We ran DFT (r2SCAN) on Sr substituting for Ca in CaCu2O3 in Pmmn (1 in 8) and found that its density of states within about 0.4 eV of the Fermi level is 0.267 states/eV per atom.
We ran vdW-DF2 on BiAl2Pd9 in P4/mmm and found that its density of states within about 0.4 eV of the Fermi level is 0.562 states/eV per atom.